Computed values

Formula & Space group & System & Method & Remark & Result \\
\hline
Li2Pt & P6/mmm & - & r²SCAN & - & T$_{lum}$ (film thickness 10 nm) 23 % \\
LaFeSiN & #129 & - & r2SCAN with spin–orbit coupling & - & orbital moment per Fe atom (M ∥ c) 0.061 μ_B; orbital moment per Si atom (M ∥ c) -0.003 μ_B; m$_{L}$(Fe) with spins along the a direction 0.048 μ_B; m$_{L}$(Si) with spins along the a direction -0.001 μ_B \\
Bi$_{2}$SiO$_{5}$(100)/YTaO$_{4}$(001) stack & - & - & r2SCAN+rVV10 with HSE06 band edges & this method missed its lab check & valence band discontinuity ΔE$_{v}$ (positive if higher in the film) 0.09 eV; conduction band discontinuity ΔE$_{c}$ (positive if higher in the film) -1.89 eV \\
WPd$_{2}$Pt & #99 & - & r²SCAN & - & electric field gradient (EFG) V$_{zz}$ at tungsten nuclei 4.79 ×10²¹ V/m²; electric field gradient (EFG) V$_{zz}$ at platinum nuclei -2.13 ×10²¹ V/m²; asymmetry parameter of the electric field gradient at Pt 0.00 \\
K$_{2}$Os(OH)$_{6}$ & #2 & - & r²SCAN & - & net magnetic moment μ 0.0 μB per atom \\
ZrFe$_{4}$B$_{2}$ & #136 & - & r2SCAN with spin–orbit coupling & - & magneto-crystalline anisotropy energy density K$_{MCA}$ 0.36 MJ/m³; MAE 0.044 meV per magnetic atom; anisotropy field 0.70 T; magnetic hardness parameter κ 0.52; upper bound on (BH)_max 333 kJ/m³ \\
AgBiF$_{4}$ & #123 & O$_{\mathrm{F}}$, in the growth that favours it most & r2SCAN with HSE06 band edges & further charges may be stable & formation energy ΔE$_{f}$ with the Fermi level at the center of the bandgap 1.42 eV \\
K3MnO3 & P21/c & - & r²SCAN & - & Curie–Weiss temperature -164 K \\